optB88-vdW on rev-vdW-DF2 geometries predicts that an ordered monolayer of the alkyne C8H6 (Si-H* + R-C≡CH → Si-CH=CHR*, R = phenyl) on Si(111) with a full monolayer of atomic H in atop positions (remark: this kind of calculation missed its lab check) has a coverage Γ of lowest E per molecule (tested at 3.13, 3.91 and 5.21) of 3.91 molecules/nm².

harmonic transition-state theory on RPBE//rev-vdW-DF2 predicts that decomposition of adsorbed Mo(C6H6)(CO) to adsorbed Mo(CO) and adsorbed C6H6 on the Mo(110) surface (remark: close to its periodic image, so may depend on the cell's size) has a log₁₀ of the forward rate constant kf (s⁻¹) at 200 °C of 6.0, a log₁₀ of the forward rate constant kf (s⁻¹) at 300 °C of 7.3, a log₁₀ of the forward rate constant kf (s⁻¹) at 400 °C of 8.2 and a log10 of the reverse rate coefficient in s⁻¹ per surface site at 300 °C, for unit coverages of the reacting species of 9.0.

optB88-vdW//rev-vdW-DF2 gives CH2CHCH(CH2)O adsorbed on the Ir(111) surface (remark: the same calculation in rev-vdW-DF2 missed its lab check) a formation energy E_f with respect to gaseous CH4, H2O and H2 of 3.19 eV.

LDA on r²SCAN+rVV10 geometries predicts that a Pca2_1 Hf0.5Zr0.5O2 (010) slab in vacuum (8 cation layers) (spontaneous polarization along c, Hf and Zr on alternating atomic planes, 2:1 F-for-O exchange, 2 O replaced per 27 Å² of each surface) (remark: not checked against measurements) has a surface energy per unit area (mean of both faces, relative to the crystal and free HF and H2O at 0 K) of -1.11 J m⁻², an energy with respect to the bulk monoclinic (P21/c) phase and isolated HF and H2O molecules at 0 K of -187.6 meV per cation, an energy of the uncleaved crystal above the bulk monoclinic phase (space group P21/c) of 43.3 meV per cation, a substitution energy per O replaced with 2 F, relative to the clean slab, with HF as reactant and H2O as by-product (negative if exothermic) of -2.601 eV and an absolute difference in E_vac between the top and bottom surfaces of 0.00 eV.

B3LYP-D4/C-PCM with 12 explicit outer waters gives aqueous [As(C6H4O2)(OH)] (trigonal pyramidal, singlet, ligand bound by 2 phenolic O; ligand, in any protonation state: catecholate) a mean bond length from As to the ligand's phenolic O of 1.859 Å, a d_avg(As–OH) of 1.796 Å, a number of H-bonds donated to outer-shell waters of 1 and a number of H-bonds accepted by the solute from the outer waters of 4.

transition-state theory on HSE06-D3(BJ)//r²SCAN+rVV10 predicts that the reaction O-H* + IMe → O* and (IMe·H)* (IMe = 1,3-dimethylimidazol-2-ylidene) on SiOCH, modeled as methylated amorphous SiO2 with 2.8 Si-CH3 and 1.4 OH per nm² (A = 1.45 nm², P = 10 Pa) (remark: r2SCAN+rVV10 missed its lab check on sticking probabilities; one patch of a glass that a learned potential made; the slab may have a lower form) has a log10(k_−1/s⁻¹) for the reverse step at 250 °C of 12.9 and a log10 of the one-way (forward) rate per site in s⁻¹ at 250 °C, with no reverse reaction of 4.4.

PBEsol on HSE06 geometries gives the (N_O–H_i) defect complex in argutite (germanium dioxide) (charge +1, spin 1/2, about Cs symmetry, nucleus: Ge with 5 O at 1.87 to 1.89 Å and 1 N at 1.95 Å, 1.95 Å from the atom with the most spin) (remark: the isotropic part lacks core polarization) an isotropic ⁷³Ge hyperfine constant of 12.8 MHz and a b(⁷³Ge) (hyperfine tensor with A∥ = a + 2b) of 0.31 MHz.

RPBE on r²SCAN geometries predicts that vacancy-mediated W diffusion in RuTi (space group Pm-3m, No. 221) (substitutional on the Ru site, paired with a Ru vacancy, chemical potentials limited by the elemental phases or spontaneous vacancy formation, competing compounds neglected) (remark: the same calculation in r2SCAN missed its lab check; an upper bound; diffusion in real samples may be far faster) has an activation energy of diffusion with equilibrium vacancies, Ru-rich of 6.52 eV and an activation energy of diffusion with equilibrium vacancies, Ti-rich of 5.04 eV.